1. Ra2HfSnO6 [Fm-3m], 119Sn Mössbauer spectrum: DFT-r2SCAN isomer shift (IS) at the Sn site relative to CaSnO3 or SnO2 0.10 mm/s, nuclear quadrupole splitting of Sn 0.00 mm/s
2. Mg2Ir3Sn [R-3m]: DFT-r2SCAN magnetic moment 0.13 μB/atom